[PBE+U] BaCuVF6 (P-31c): formation energy = -3.1 eV/atom
[MACE-MPA-0+D3(BJ) (machine-learned potential)] ordered WS1.5Se0.5 (P-3m1, trigonal): formation energy = -0.9 eV/atom
[PBEsol] Al2IrRh (P4/mmm, tetragonal): formation energy = -1.0 eV/atom
[PBEsol] PbGaCr6 (Pm-3, cubic): formation energy = 0.3 eV/atom
[PBE] ordered AgCd0.5Mg0.5 (P4/mmm, tetragonal): formation energy = -0.2 eV/atom
[LDA] ordered In0.25Ga0.25Al0.5Sb (Cm, monoclinic) (remark: doubtful: it includes the strain energy of another functional's geometry): formation energy = -0.1 eV/atom
[PBE] ordered Cd0.5Zn0.5O (P3m1, trigonal): formation energy = -1.2 eV/atom
[PBE] SnPbSr2O6 (P4/mmm, tetragonal) (remark: doubtful: it includes the strain energy of another functional's geometry): formation energy = -1.8 eV/atom
[rev-vdW-DF2] BiSnSbSe4 (R3m, rhombohedral): formation energy = -0.2 eV/atom
[PBE] MoTiCrN3 (P3m1, trigonal) (remark: doubtful): formation energy = -0.7 eV/atom
[LAK] Zr2WHfSi4 (Pm, monoclinic) (remark: doubtful: it includes the strain energy of another functional's geometry): formation energy = -0.6 eV/atom
[PBE] Na6SiTe (P-6m2, hexagonal): formation energy = -0.3 eV/atom
[r2SCAN] TaNbW4 (F-43m) (remark: doubtful: it includes the strain energy of another functional's geometry): formation energy = 0.1 eV/atom
[WC] ZrNbO4 (P-4m2, tetragonal) (remark: doubtful: it includes the strain energy of another functional's geometry): formation energy = -2.9 eV/atom
[revPBE+D3(BJ)] Al4Ga3P7 (R3m, rhombohedral), R3m order with 14% unlike pairs (remark: doubtful: it includes the strain energy of another functional's geometry): formation energy = -0.5 eV/atom
[PBE+D3(BJ)] PbSnAs2 (R3m): formation energy = 0.1 eV/atom